O at the Σ13 (431)[-111] symmetric tilt grain boundary in bcc Mo, one solute atom per 1.01 nm² | PBEsol (remark: only its sign in r2SCAN was checked against measurements) | solute-induced change in the work of separation per solute atom in the Rice-Wang model, solute staying where cleavage leaves it (negative = embrittling) -1.81 eV